DFT results

Crystal & Space group & Functional & DOS(EF) [per eV per atom] \\
\hline
Y9Mg3C2 & P-3m1 & DFT-r2SCAN & 0.92 \\
Rh5Ga2Sb & #55 & DFT-r2SCAN & 0.70 \\
Mg3Pt12Si & #123 & DFT-r2SCAN & 0.78 \\
Ta5W11 & #6 & DFT-r2SCAN & 0.37 \\
La2Ni8P & Amm2 & DFT-r2SCAN & 0.64 \\
Sc2Pt2GaAl3 & #8 & DFT-r2SCAN & 0.36 \\
Pd3GeBi2 & #36 & DFT-r2SCAN & 0.31 \\
AgAuNb2S4 & #164 & DFT-r2SCAN & 0.064 \\
VW6Mo5 & #71 & DFT-r2SCAN & 0.44 \\
Zr2Pd9In & #123 & DFT-r2SCAN & 0.21 \\
La3Bi2Se & #71 & r²SCAN+rVV10 & 0.36 \\
YRhInAl4 & #123 & DFT-r2SCAN & 0.25 \\
Ti3Fe2Pd2As4 & #6 & DFT-r2SCAN & 0.23 \\
Sn5Te6 & #12 & r²SCAN+rVV10 & 0.45 \\
Y2NiPtSi4 & Amm2 & DFT-r2SCAN & 0.34 \\
Mn4CuZnN2 & Amm2 & DFT-r2SCAN & 0.27 \\
La3In4Al2 & #12 & DFT-r2SCAN & 0.47 \\
Sr5Rh3 & #193 & DFT-r2SCAN & 0.50 \\
CrRh3Pt12 & #123 & DFT-r2SCAN & 1.33 \\
CoPd6Zn5 & Immm & DFT-r2SCAN & 0.25 \\
PdGeTe & #29 & DFT-r2SCAN & 0.14 \\
LiNi4Cd & #216 & DFT-r2SCAN & 0.61 \\
CaCuIn3 & #62 & DFT-r2SCAN & 0.31 \\
Mg6Ni5Rh & Cmmm & DFT-r2SCAN & 0.32 \\